Calculated properties

Within r2SCAN+rVV10, the reaction Hf-O + H2S → Hf-SH + H-O of one molecule with one Hf-O bond in amorphous phase of HfSiO4 (for one representative 2.02 Å Hf–O bond, attacked Hf coordinated by 6 O, leaving O by 3 Hf, at 113° and 147° to the breaking bond) (remark: a learned potential made the glass; other bonds change too; the attacked bond doesn't fully break; includes a lasting rearrangement of the glass) is found to have a zero-point energy correction to the transition-state energy relative to the free gas and the empty glass of 0.06 eV and a ZPE correction to ΔE_rxn (relative to the separated gas molecule and glass) of 0.20 eV.
The reaction Si-N + CH3OH → Si-OCH3 + H-N of one molecule with one Si-N bond in amorphous phase of Si2N2O (at one Si–N bond (1.72 Å) chosen for its low-lying transition state, where the attacked Si has 1 O and 3 N neighbors and the leaving N has 3 Si, at 87° and 122° to the bond) was studied in r2SCAN+rVV10 (remark: a learned potential made the glass; the attacked bond doesn't fully break), where its zero-point energy correction to the transition-state energy relative to the free gas and the empty glass equals 0.00 eV and its ZPE correction to ΔE_rxn (relative to the separated gas molecule and glass) equals 0.12 eV.